Simulation summary

Formula  Symmetry  Functional  Electronic density of states at the Fermi level N(E_F) [per eV per atom]
MgAg5Ga6  C2/m, No. 12  r2SCAN meta-GGA  0.29
Pd9Cu2Sb  P4/mmm, No. 123  r2SCAN meta-GGA  0.78
Sr5Ca3Mn7FeO24  Cm, No. 8  r2SCAN+U  0.056
Mg2Pt3Al5  Cmc21, No. 36  r2SCAN meta-GGA  0.30